First-principles data

TaN (P-6m2, #187), H interstitial by r2SCAN → interstitial hydrogen binding energy -1.13 eV, lattice volume expansion due to a single hydrogen interstitial 2.0 Å3, change in total magnetization of the cell upon insertion of one H atom 0.00 μB
Ni8RuPt7 (P4/mmm, #123), H interstitial by r2SCAN → interstitial hydrogen binding energy -0.05 eV, lattice volume expansion due to a single hydrogen interstitial 1.4 Å3, change in total magnetization of the cell upon insertion of one H atom -0.87 μB, decrease in total magnetic moment on adding one H atom 0.87 μB
NiSn4 (P3_121, #152), H interstitial by r2SCAN → interstitial hydrogen binding energy -0.74 eV, lattice volume expansion due to a single hydrogen interstitial 7.4 Å3, change in total magnetization of the cell upon insertion of one H atom 0.00 μB
beta-MoB (Cmcm), interstitial H by r2SCAN → interstitial hydrogen binding energy -1.29 eV, lattice volume expansion due to a single hydrogen interstitial 2.7 Å3, change in total magnetization of the cell upon insertion of one H atom 0.00 μB